DFT results

When an O vacancy near the interface of nitrided SiO2 on Si(001) (2.7 Å into the amorphous SiO2 from interface 1, at a site bonded to 2 Si) is calculated with TASK (remark: one site in one model; shallow levels aren't counted), the thermodynamically stable charge state across the entire band gap of Si is 0.00 e.
When a Si dangling bond (backed by three Si) with added O near the interface of HfSiO4 on Si(001) (0.6 Å into the Si from interface 2, the lower (001) face of Si against HfSiO4) is calculated with HSE (remark: one site in one model; shallow levels aren't counted; a lower structure may be missing; the passivant also bonds to other atoms; includes a wider rearrangement of the stack), the thermodynamically stable charge state across the entire band gap of Si is -1 e.